{"compound": "Cs2NaInCl6", "space_group": "Fm-3m", "system": "-0.8% biaxial strain in the (001) plane", "method": "DFT-PBEsol", "crystallographic density Dx [g/cm3]": 3.583, "average nearest-neighbor distance [Å]": 2.763, "minimum distance from Cl to its nearest neighbors [Å]": 2.506, "longest Cl bond length in the first coordination shell [Å]": 2.750, "strain perpendicular to the (001) plane [%]": 0.421}